Computed values

* uncovered Mo(110) vs. NH₂/NH-terminated amorphous Si₃N₄ (4.3 and 4.3 per nm² respectively), initial uptake of MoCl5 after the inhibitor N,N-dimethylaniline (100 Pa; a full layer wherever it stays), partial pressure of the precursor: 10 Pa: transition-state theory on optB88-vdW//r2SCAN+rVV10 (no better than guessing on published processes) (remark: r2SCAN+rVV10 missed its lab check on sticking probabilities; first steps on ideal surfaces, not a film's selectivity; one patch of a glass that a learned potential made; the slab has a lower form; this approach missed its lab check on selectivity; uptake on Mo(110) may be too high; uptake on Si3N4 may be too high) log10 of the uptake rate on Mo(110) over that on Si3N4 (250 °C) 0.0, log10 of the uptake rate on Mo(110) over that on Si3N4 (400 °C) 0.0